First-principles data

transition-state theory on r²SCAN+rVV10 run on B- and P-doped silica glass with B:P:Si = 3:2:14 (simulated as Si28B6P4O75), reaction Si-O + H2S → Si-SH + H-O of one molecule with one Si-O bond, scission of a representative 1.62 Å bond, with 4 O around the attacked silicon and 2 Si subtending 143° at the leaving oxygen (remark: not checked against measurements; the glass is a bond-switching model; may be several orders of magnitude too high; rough, as the saddle's unstable mode wasn't resolved; no tunnelling or back reaction) finished: log10 of the rate constant in s⁻¹ from the pre-reaction complex at 25 °C = -17.7, log₁₀ of the pseudo-first-order rate constant per bond in s⁻¹, in equilibrium with gas at 1 bar and 25 °C = -32.9
rev-vdW-DF2//r²SCAN+rVV10 run on hydrogen-terminated germanium (110) with one Ge-H bond per top-layer atom, etch step (*Ge)(*GeH)2GeH + I(g) → (*Ge)(*GeH)2Ge• + HI(g) (I• taking H), periodic slab with a lateral area of 1.36 nm² (remark: not checked against measurements; without the halogen atom's spin-orbit coupling) finished: initial-state adsorption energy Ead (negative for binding) = -0.82 eV, reaction energy from separated reactants to separated products = -0.39 eV
PBEsol on HSE06 geometries run on amorphous Al2O3 on amorphous InGaZnO4, O vacancy (charge 0; 0.2 Å into the amorphous InGaZnO4 from the interface; nearest its centre are Ga at 1.5 Å, Zn at 1.6 Å and Al at 2.2 Å) in a stack (remark: atoms' shifts narrowly missed their lab check; one small model of the interface) finished: defect-induced Ga 2p BE shift in the initial-state approximation (one atom, 1.5 Å from the defect center) = -0.01 eV, defect-induced Zn 2p BE shift in the initial-state approximation (one atom, 1.6 Å from the defect center) = 0.60 eV, defect-induced Al 2p BE shift in the initial-state approximation (one atom, 2.2 Å from the defect center) = 0.13 eV, defect-induced O 1s BE shift in the initial-state approximation (one atom, 2.3 Å from the defect center) = 0.00 eV, defect-induced O 1s BE shift in the initial-state approximation (one atom, 2.5 Å from the defect center) = 0.52 eV, defect-induced Al 2p BE shift in the initial-state approximation (one atom, 2.6 Å from the defect center) = 0.02 eV
HSE06 on r²SCAN geometries run on amorphous indium-gallium oxide (2:1 In:Ga), O atom (bonded to 2 In and 2 Ga; to 3 In and 2 Ga without the defect; 3.50 Å from the defect) at an O vacancy holding one H (charge +1; as H on metal; the missing O was bonded to 2 In and 2 Ga; nearest metals Ga at 1.8 Å, Ga at 2.6 Å, In at 2.7 Å, Ga at 3.5 Å and Ga at 3.5 Å) (remark: such values missed their lab check; a learned potential made the glass; includes a lasting rearrangement of the glass) finished: ¹⁷O quadrupolar coupling constant C_Q = -3.91 MHz
r²SCAN+rVV10 run on antipolar orthorhombic (Pbca) ZrO2 with Y on 6.25% of the cation sites and Nb on 6.25% of the cation sites, clamped to the polar phase's (001) plane at +2% biaxial strain, in its own lowest orientation, one quasi-random Zr28Y2Nb2O64 cell (remark: not checked against measurements) finished: shortest pseudocubic lattice parameter = 4.957 angstrom, median of the three pseudocubic lattice parameters = 5.170 angstrom, pseudocubic long-axis length = 5.381 angstrom
r2SCAN run on amorphous In-Ga-Zn-O (In:Ga:Zn = 1:2:1), O atom (of a hydroxyl; neighbours In at 2.17 Å (which has 6 O), In at 2.21 Å (6 O), In at 2.63 Å (5 O); H at 0.972 Å; 0.97 Å from the defect) at an O vacancy with two H 2.2 and 4.7 Å away (charge +2; as one H on metal and a hydroxyl; the missing O was bonded to 2 In, 1 Ga and 1 Zn; the metals nearest to the vacant site are Zn at 2.0 Å, Ga at 2.1 Å, In at 2.5 Å, In at 2.9 Å and Ga at 3.2 Å) (remark: not checked against measurements; a learned potential made the glass; without the cell's charged background, about 0.2 eV higher per unit of positive charge; with the core hole its sign may differ) finished: initial-state O 1s core-level binding energy shift relative to the O average in the defect-free film = 0.83 eV, O 1s binding energy shift in the initial-state approximation, relative to the same atom without the defect = 1.16 eV
r²SCAN+rVV10 run on w-ZnO with 4.17% Zr and 4.17% compensating vacancies on the cation sublattice, zero external stress, random alloy modelled by one Zn44Zr2O48 SQS (remark: this method missed its lab check) finished: ion-clamped dielectric constant perpendicular to c = 4.27, εzz^∞ (z ∥ c) = 4.34
r²SCAN with HSE06 band edges + a hydrogenic model with r²SCAN's band mass run on MgZn7Se8 (space group F-43m, #216), boron dopant on a zinc site, ordered alloy, 24g site, 4 Se nearest neighbours at a mean 2.46 Å, under the growth conditions most favourable to the defect, Δμ_B = -0.37 eV, Δμ_Zn = -1.6 eV (remark: not checked against measurements) finished: formation energy E_f of the defect with charge 0 for a Fermi level at the top of the valence band = 2.62 eV
optB86b-vdW on r²SCAN geometries run on Ni3Si (trinickel silicide) (space group Pm-3m, #221), diffusion of interstitial germanium (remark: not checked against measurements) finished: migration energy in the (100) plane = 0.73 eV, 3D migration barrier = 1.17 eV, solution energy at the highest saddle point, relative to bulk Ge = 4.17 eV
r²SCAN+rVV10//rev-vdW-DF2 run on AlFI2 adsorbed on the Al-terminated Ni2Al3(10-11) surface (remark: the same calculation in rev-vdW-DF2 missed its lab check on binding energies) finished: ΔG_ads (harmonic approximation, 200 °C, 10 Pa) = -1.55 eV, ΔG_ads (harmonic approximation, 300 °C, 10 Pa) = -1.29 eV, ΔG_ads (harmonic approximation, 400 °C, 10 Pa) = -1.03 eV
LAK on r²SCAN geometries run on GaSb (space group F-43m) doped with 5.5×10²⁰ cm⁻³ Sn occupying 3.12% of the Sb sublattice, periodic doping, neutral charge state, lattice vectors held at pristine r2SCAN+rVV10 values, SOC off (remark: not checked against measurements) finished: relative band velocity at EF (doped/undoped, with the dopant-array band-folding correction) = 1.01, Bloch spectral weight of the unfolded band at the Fermi level EF = 92 %, contribution of tin orbitals to the band on the Fermi surface (FS) = 5.1 %, percentage contribution of the replaced atom to the undoped band at the Fermi level = 2.4 %
harmonic transition-state theory on r²SCAN+rVV10//rev-vdW-DF2 run on SiH(CH3)3(ads) → Si(CH3)3(ads) + H(ads) on Mo(110) at an O precoverage of 10.7 nm⁻², simulation cell of 1.12 nm² in the surface plane (remark: the same calculation in rev-vdW-DF2 missed its lab check on clean surfaces' barriers; the layer has a lower arrangement that the search missed; the barrier may be too high, as the path starts above the reactants' lowest state; the saddle has no imaginary mode on a rigid slab; may be too fast, as any rise to the separated fragments isn't counted) finished: log10 of the rate constant of the forward reaction in s⁻¹ at 200 °C = 2.3, log10 of the rate constant of the forward reaction in s⁻¹ at 300 °C = 4.0, log10 of the rate constant of the forward reaction in s⁻¹ at 400 °C = 5.2
PBEsol run on Sn diffusion along the [1-210] symmetric tilt boundary with a (10-11) boundary plane in hcp Ru (remark: the same calculation in r2SCAN missed its lab check) finished: substitutional Sn energy relative to the most stable Sn site there = 0.00 eV, energy of the Sn–vacancy complex on Ru sites above the most stable Sn configuration there = 1.38 eV
LAK on r²SCAN geometries run on amorphous Ga-Zn oxide (Ga:Zn = 1:2), O atom (bonded to 1 Ga and 3 Zn at 1.89 to 2.09 Å) (the highest in coupling of 3 such), defect-free, quenched sample 5 (remark: such values missed their lab check; a learned potential made the glass) finished: ¹⁷O quadrupolar coupling constant C_Q = 2.90 MHz
PBEsol ΔSCF on r²SCAN+rVV10 geometries run on bare, unpassivated (111) Cu2O, C atom (in C4H10Al; bonded to 2 H, C and Al; one of 2 alike) of reacted AlEt3 (split into C4H10Al (on Cu and O) and C2H5O (with O from the slab, with no bond to the surface)), coverage 0.81 × 10¹⁴ cm⁻² (remark: not checked against measurements; another termination may be more stable; the surface is metastable, as it has a lower form; other products may be lower) finished: C 1s BE shift from C bound to 2 H, C and Al in gas-phase TEAl = -0.36 eV
r²SCAN+rVV10 run on (0001) face of beta-Si3N4 bearing 6.0 NH2 and 6.0 NH species per square nanometre, C atom (in C5H5Ni; bonded to H, 2 C and Ni; one of 2 alike) of the adsorbed product of the step N-H* + NiCp2 → N-Ni(C5H5)* + CpH, coverage 0.67 × 10¹⁴ cm⁻² (remark: the product may have lower forms) finished: internuclear distance of the carbon-hydrogen bond = 1.08 angstrom, lower end of the C–C bond-length range = 1.44 angstrom, largest bond length d(C–C) = 1.45 angstrom, internuclear distance of the carbon-nickel bond = 2.09 angstrom, height above the topmost non-hydrogen atom of the adsorbate-free surface = 1.9 angstrom
r²SCAN+rVV10 run on H/GaAs(110) with 13.3 H atoms nm⁻² adsorbed on the originally clean surface, lateral cell area of 1.35 nm² (remark: a rebuilt layer, which a real surface needn't reach) finished: average Bader charge, before surface modification, on surface Ga atoms that receive 1 added H = 0.69 e, avg. Bader partial charge, surface Ga carrying 1 added H, after modification = 0.88 e, pre-modification average Ga–As back-bond distance (bonds that remain unbroken) at surface Ga sites that bind 1 added H = 2.425 angstrom, mean bond distance from surface Ga carrying 1 added H to its back-bonded As neighbors, intact bonds, after modification = 2.450 angstrom
DD-PBE0 on HSE06 geometries run on zircon-type ZrSiO4, nitrogen dopant on an oxygen site next to an oxygen monovacancy, charge 0, spin 1/2, about Cs symmetry, nucleus: Si with 4 O at 1.63 to 1.65 Å, 5.54 Å from the atom with the most spin (remark: this charge is never the stable one) finished: spin-up minus spin-down electron count in the atom's Voronoi cell = 0.003 electrons
r²SCAN+rVV10 run on phenylamine on clean IrO2(110), undissociated, 0.83 molecules/nm² (remark: the thin slab distorts) finished: surface deformation energy = 0.31 eV, adsorbate preparation energy = 0.22 eV, interaction term of the adsorption energy, with adsorbate and surface in their deformed geometries = -4.13 eV, E_ads,nl (nonlocal dispersion part of the adsorption energy) = -0.68 eV
DD-PBE0 on HSE06 geometries run on AlN (aluminum nitride), chromium dopant on an aluminum site, charge +1, spin 1, about C3v symmetry, nucleus: N with 1 Cr at 1.89 Å and 3 Al at 1.93 Å, 1.89 Å from the atom with the most spin finished: ¹⁴N isotropic hyperfine coupling constant = -3.75 MHz, dipolar hyperfine coupling T of ¹⁴N (A∥ = A_iso + 2T) = -1.18 MHz, ¹⁴N quadrupole coupling constant e²qQ/h = 0.86 MHz, spin-up minus spin-down electron count in the atom's Voronoi cell = -0.004 electrons
HSE06 run on (V_N + F) near the interface of polar-oriented Al0.25Ga0.75N with overlying Si3N4, 1.2 Å into amorphous Si3N4 from interface 1 (metal-polar Al0.25Ga0.75N(0001)/Si3N4) (remark: one site in one model; not checked against measurements) finished: F binding energy (positive if bound) relative to interstitial F 4.7 Å into amorphous Si3N4, Fermi level at the VBM of Al0.25Ga0.75N = 4.18 eV, E_bind(F) referenced to F interstitial 4.7 Å deep in a-Si3N4, EF = (EV + EC)/2 of Al0.25Ga0.75N, positive for binding = 2.53 eV, F passivation (binding) energy vs. interstitial F at 4.7 Å depth in amorphous Si3N4, EC − EF = 0 in Al0.25Ga0.75N, positive if bound = -0.08 eV
r2SCAN run on rhombohedral barium titanate (space group R3m, #160), lithium dopant on a titanium site (remark: this charge state isn't settled) finished: μ_Li in the PAW sphere at defect charge state q = 0 = 0.00 μ_B
r²SCAN with HSE06 band edges run on Al7BN8 (space group Cm, #8), interstitial tungsten atom, chemically ordered alloy, growth conditions giving the lowest formation energy, Δμ(W) = 0 eV with respect to elemental W (remark: a lower state may be missing; an unsure finite-size correction; not checked against measurements) finished: formation energy E_f of the defect with charge +5 for a Fermi level at the top of the valence band = -2.98 eV, formation energy E_f of the defect with charge +3 for a Fermi level at the top of the valence band = -0.30 eV
LDA run on polar orthorhombic (Pca21) HfO2 with Ca on 6.25% of the cation sites and Ta on 12.5% of the cation sites, unstressed, one Hf26Ta4Ca2O64 SQS, uniform polarization inversion, SA-type oxygen displacement across the cation planes, Pbcm structure on the path (remark: not checked against measurements) finished: polarization switching barrier = 152.8 meV per formula unit, end-point energy difference of the switching path (final minus initial) at fixed dopant arrangement = 2.6 meV per formula unit, c-axis spontaneous polarization, half the polarization change on switching = 68.0 μC/cm²
r2SCAN run on missing O atom near the interface of a HfSiO4 film on Si(001), 0.4 Å into the amorphous HfSiO4 from interface 1, the upper (001) face of Si against HfSiO4, total charge 0, reaction: the O vacancy + H2 → 2 H on its cations (remark: one path at one site in one model; not checked against measurements) finished: energy of the initial state with respect to the neutral site plus free H2 = 0.47 eV, transition-state energy relative to the isolated neutral site and gas-phase H2 = 1.25 eV, EFS − E(site⁰) − E(H2, gas) = 0.26 eV
transition-state theory on r²SCAN+rVV10 run on SiO2(101) (α-cristobalite, 4.9 single silanols/nm²), reaction O-SiH(NMe2)(OH)* + H2O → O-SiH(OH)2* + HNMe2 (co-reactant's ligand exchange; following O-H* + SiH(NMe2)3 → O-SiH(NMe2)2* + HNMe2 and then O-SiH(NMe2)2* + H2O → O-SiH(NMe2)(OH)* + HNMe2; the grafted Si is bonded to one O of the surface), periodic cell with a 1.63 nm² cross section (remark: this method missed its lab check on barriers; a higher saddle may lie on the way; the products lie above the transition state) finished: common logarithm of the reaction rate in s⁻¹ per open site under 1 Torr of reactant gas at 200 °C = 1.5, common logarithm of the reaction rate in s⁻¹ per open site under 1 Torr of reactant gas at 300 °C = 1.5, common logarithm of the reaction rate in s⁻¹ per open site under 1 Torr of reactant gas at 400 °C = 1.5, log10 of the first-order rate constant in s⁻¹ for barrier crossing from the adsorbed state at 100 °C = 1.1, log10 of the first-order rate constant in s⁻¹ for barrier crossing from the adsorbed state at 200 °C = 3.5, log10 of the first-order rate constant in s⁻¹ for barrier crossing from the adsorbed state at 300 °C = 5.0
HSE06 ΔSCF on r²SCAN geometries run on amorphous In-Ga-Zn-O (In:Ga:Zn = 2:1:3), In atom (with a share of the trapped electrons; neighbours O at 2.12, 2.18 and 2.23 Å; nearest metal In at 3.05 Å; 3.04 Å from the defect) at an O vacancy holding one H (charge -1; as H on metal; the missing O was bonded to 2 In and 2 Zn; nearest metals Zn at 1.8 Å, Zn at 1.9 Å, In at 2.4 Å, In at 3.1 Å and Zn at 3.5 Å) (remark: not checked against measurements; a learned potential made the glass; the structure isn't a minimum in HSE06; it may ionize in a larger cell; metals trap two of the electrons, and in HSE06 such forms are almost never as stable as charge +1; without the cell's charged background, about 0.2 eV higher per unit of positive charge) finished: In 3d core-level shift (CLS) from the mean In binding energy in the pristine film = -0.47 eV
r2SCAN run on V_Si near the HfO2/Si(001) interface, 0.3 Å into the Si from interface 2, the lower (001) face of Si against HfO2, at a site bonded to 2 O + 2 Si, Fermi level at the VBM of Si, against Si (remark: one site in one model; includes a wider rearrangement of the stack; not converged with the cell's size; not checked against measurements) finished: formation energy of the -2 charge state = 4.21 eV
TASK run on interstitial indium near the interface between amorphous HfO2 and the underlying amorphous In3GaZn2O8, 0.7 Å into amorphous In3GaZn2O8 from interface 1, bonded to 5 O at charge +3 and to 1 Hf + 3 O + 1 Zn at charge +1 (remark: one site in one model; shallow levels aren't counted) finished: stable charge state at the VBM of amorphous In3GaZn2O8 = 3 e, q(EF = E_CBM), a-In3GaZn2O8 = 1 e
B3LYP-D4/C-PCM with no outer waters run on aqueous [Cu(NH3)4(H2O)]³⁺, square pyramidal, singlet finished: d_min(Cu–NH3) = 1.916 angstrom, longest Cu–ammine bond length = 1.927 angstrom, copper–water bond length = 2.306 angstrom
PBEsol run on rock salt ZnO with Ce on 4.17% of the cation sites and compensating vacancies on 4.17% of the cation sites, stress-free, one quasi-random Zn44Ce2O48 cell (remark: the same calculation in r2SCAN+rVV10 missed its lab check) finished: energy difference from the wurtzite phase, E − E_wurtzite = 179.7 meV per formula unit
HSE06 on r²SCAN+rVV10 geometries run on Sc-Mo co-doped Pbcn HfO2 (12.5 cat.% Sc, 6.25 cat.% Mo), zero external stress, random alloy modelled by one Hf26Sc4Mo2O64 SQS (remark: not checked against measurements) finished: energy difference from the polar Pca2_1 phase, E − E(Pca2_1) = -32.9 meV per formula unit